Formula & Space group & System & Functional & Result & experiment \\
\hline
NbSnS2Se2 & P-3m1 & +2.4% biaxial strain in the (0001) plane & LDA & density of states within about 0.2 eV of the Fermi level 0.375 states/eV per atom; energy relative to the unstrained cell 11.62 meV/atom; mean in-plane stress, positive in tension 3.650 GPa & - \\
Au$_4$ZrMg$_2$Ge & #123 & - & OFR2 & density of states within about 0.2 eV of the Fermi level 0.388 states/eV per atom & - \\
ZrMgP$_2$ & #166 & - & LDA & density of states within about 0.2 eV of the Fermi level 0.193 states/eV per atom; mean Fermi velocity 6.314 10⁵ m/s & - \\
MoAl2Cu & Pmmm & - & HISS & density of states within about 0.2 eV of the Fermi level 0.354 states/eV per atom; mean Fermi velocity 7.084 10⁵ m/s & - \\
platinum & #225 & +0.5% biaxial strain parallel to (110) & PBEsol & density of states within about 0.2 eV of the Fermi level 1.775 states/eV per atom; mean Fermi velocity 4.348 10⁵ m/s; Drude plasma energy (mean over directions) 8.835 eV; resistivity times mean free path, ρλ (mean over directions) 3.452 10⁻¹⁶ Ω m²; energy relative to the unstrained cell 0.807 meV/atom; mean in-plane stress, positive in tension 1.717 GPa & unstrained Pt (Fm-3m): plasma energy 6.6 eV (300 K, infrared Drude fit) \\
PbNi$_2$Pt & #119 & lattice fixed to that of PtNi$_2$Ga & PBEsol+SOC & density of states within about 0.2 eV of the Fermi level 0.484 states/eV per atom; largest spin moment on one atom 0.000 μB & - \\
L1₁-ordered CuPt & - & external pressure of 6 GPa & PBEsol & density of states within about 0.2 eV of the Fermi level 0.418 states/eV per atom; mean Fermi velocity 7.489 10⁵ m/s & - \\
SnInPd & #216 & - & MS-B86bl & density of states within about 0.2 eV of the Fermi level 0.335 states/eV per atom; mean Fermi velocity 10.62 10⁵ m/s & - \\
AuPd$_2$V & #123 & - & PBEsol+SOC & density of states within about 0.2 eV of the Fermi level 0.864 states/eV per atom & - \\
Ru2PtNi & Cmmm & +2.4% biaxial strain in the (100) plane & HSE03 & density of states within about 0.2 eV of the Fermi level 1.059 states/eV per atom; mean Fermi velocity 4.652 10⁵ m/s; energy relative to the unstrained cell 21.26 meV/atom; mean in-plane stress, positive in tension 9.834 GPa & - \\
Au$_2$SbCuIn$_2$ & #115 & - & PBEsol+SOC & density of states within about 0.2 eV of the Fermi level 0.334 states/eV per atom & - \\
Sn$_8$CuCo & #21 & - & HISS & density of states within about 0.2 eV of the Fermi level 0.287 states/eV per atom & - \\
LuHBr & #166 & lattice fixed to that of LuHCl & rVV10 & density of states within about 0.2 eV of the Fermi level 0.124 states/eV per atom & - \\
Ta$_2$SiC & #194 & lattice fixed to that of Ta$_2$GaC & HSE06 & density of states within about 0.2 eV of the Fermi level 0.422 states/eV per atom & - \\
Bi$_3$GaHf$_2$ & #115 & external pressure of 3 GPa & LDA & density of states within about 0.2 eV of the Fermi level 0.451 states/eV per atom & - \\
AlCuYCa & #216 & - & r²SCAN & density of states within about 0.2 eV of the Fermi level 0.544 states/eV per atom; mean Fermi velocity 5.245 10⁵ m/s; Drude plasma energy (mean over directions) 4.669 eV; resistivity times mean free path, ρλ (mean over directions) 13.16 10⁻¹⁶ Ω m² & - \\